DFT (r2SCAN) run on CuGaS2 (copper thiogallate) [No. 166], biaxially strained by +3% in the (0001) plane finished: theoretical band gap = 0.00 eV [lab value: unstrained CuGaS2 (I-42d): band gap 2.53 eV]
CHGNet 0.3.0+D3(BJ) (machine-learned potential) run on GaBNP [No. 187], (0001)-plane biaxial strain: +2.4%, cell clamped out of plane finished: total energy per atom referenced to zero strain = 21.52 meV/atom, mean in-plane stress (negative in compression) = 8.786 GPa
DFT (r2SCAN) run on Li3V6O13 [No. 12] finished: magnetic moment per atom = 0.32 μB/atom
DFT (PBEsol) run on Mo2ReS5Se, two-dimensional structure, +1.6% in-plane biaxial strain finished: theoretical band gap = 0.00 eV
DFT (PBEsol) run on GeSb2Se2Te2 [No. 166] finished: a-axis length = 4.116 angstrom, unit-cell edge length c = 37.24 angstrom, volumetric mass density = 6.649 g/cm³, average distance from each atom to its closest neighbor = 2.875 angstrom
MACE-MPA-0 (machine-learned potential) run on Ti5NbC3N3 [No. 156] (remark: without LO-TO splitting) finished: highest optical phonon frequency at Γ = 653 1/cm
PBE+U run on BaSrFeF6 [No. 41] finished: a-axis length = 5.964 angstrom, b-axis lattice constant = 5.968 angstrom, unit-cell edge length c = 17.36 angstrom
DFT (PBEsol) run on LiMnPO4 (lithium manganese(II) phosphate) [No. 148] (remark: not the ground state) finished: volumetric mass density = 3.155 g/cm³, average distance from each atom to its closest neighbor = 1.660 angstrom, a-axis length = 4.971 angstrom, unit-cell edge length c = 23.14 angstrom, shortest Mn–X distance (X any atom) = 2.091 angstrom [lab value: LiMnPO4 (lithiophilite, Pnma): density 3.34 g/cm³ (specific gravity)]
DFT (r2SCAN) run on SiSn [No. 221] finished: V/N = 21.1 Å3/atom
DFT (PBE) run on WVSi2 [No. 25], biaxially strained by +2.4% in the (010) plane finished: a-axis length = 3.116 angstrom, b-axis lattice constant = 3.641 angstrom, unit-cell edge length c = 5.082 angstrom, volumetric mass density = 8.378 g/cm³, average distance from each atom to its closest neighbor = 2.504 angstrom, shortest V nearest-neighbour distance = 2.482 angstrom
DFT (PBE) run on HgSbSe2 [No. 166], keeping the HgSbS2 lattice finished: N(E) within ~0.2 eV of E_F = 0.464 states/eV per atom, average band velocity magnitude at E_F = 7.299 10⁵ m/s
DFT (LDA) run on TiPbPBr, two-dimensional structure, keeping the ZrPbPBr lattice (remark: doubtful) finished: E_vac − E_F = 4.54 eV